Calculated properties

Q: What does HISS give for the (101) surface plane of Z phase (CrNbN) (8.3 Å thick)?
A: The workfunction is 4.2 eV.

Q: What does r²SCAN+SOC give for the (110) surface of MoRu2Si [P4/mmm] (4.0 Å film)?
A: The workfunction is 4.7 eV.

Q: What does DFT (PBEsol) give for WYN3 [Cmcm]?
A: The cell volume per atom is 13 Å^3/atom.

Task: estimate the DFT (r2SCAN) result for Au2Pd9Pt [P4/mmm].
Answer: electronic DOS in a window of about ±0.4 eV centered on the Fermi energy 1.440 states/eV per atom

Task: estimate the HSE12s result for Ni2Zr2Sc(100) [P4/mbm] (10.9 Å thick).
Answer: calculated band-gap energy 0.0 eV

Q: What does PBEsol+D3(BJ) give for Ga5InN6(100) [C2] (14.6 Å thick) (remark: doubtful: it includes the strain energy of another functional's geometry)?
A: The surface energy per unit area is 2.4 J m-2.

Task: estimate the AM05 result for a neutral Va_Ir center (next to 8 Ir and 4 Ni) in NiIr6Ru [P4/mmm] (32-atom supercell, elemental reference states) (remark: doubtful: it includes the strain energy of another functional's geometry).
Answer: formation energy 2.7 eV

Q: What does mBEEF give for a Po_Te center (site 2 of 2) in Sn6S2SeTe3 [C2/m] (sublattice concentration 1/9) (remark: doubtful: it includes the strain energy of another functional's geometry)?
A: The substitution energy E_sub is 0.4 eV.

Q: What does optB88-vdW give for a neutral Cu-on-Al antisite (next to 6 Al, 4 Cu and 2 Pt) in Pt3Cu2Al3 [P4mm] (32-atom cell, from the pure elements) (remark: doubtful: it includes the strain energy of another functional's geometry)?
A: The formation energy is 0.1 eV.

Task: estimate the optB88-vdW result for a Pt_Ir center (6-fold site) in Pd2Ir7La3 [C2/m] (sublattice concentration 1/21) (remark: doubtful: it includes the strain energy of another functional's geometry).
Answer: substitution energy E_sub -0.6 eV

Q: What does PET-OMat-S (machine-learned potential) give for Zn2CuBa [R3m]?
A: The K0 is 40 GPa.

Task: estimate the DFT (PBEsol) result for PdIrGe2(100) [Pmn21] (10.9 Å thick).
Answer: surface energy per unit area 1.7 J m-2

Task: estimate the DFT (r2SCAN) result for RuTlCs2F6 [Fm-3m].
Answer: maximum spin magnetic moment on a single atom 0.713 Bohr magnetons

Q: What does hybrid DFT (HSE06) give for Sn substituting for Al in Sc3Zn8Al [R3m] (1 in 4)?
A: The electronic DOS in a window of about ±0.4 eV centered on the Fermi energy is 0.514 states/eV per atom.

Q: What does DFT (LDA) give for a neutral V interstitial in MgInVCl6 [P312] (27-atom cell)?
A: The electronic DOS in a window of about ±0.4 eV centered on the Fermi energy is 0.400 states/eV per atom, the spin polarisation in the vicinity of the Fermi level is 100 %, the net spin magnetization integrated over the cell is 11 Bohr magnetons and the maximum spin magnetic moment on a single atom is 2.592 Bohr magnetons.

Q: What does hybrid DFT (HSE06) give for the (10-10) surface of HfOsAs [P-62m] (11.3 Å film)?
A: The workfunction is 3.9 eV.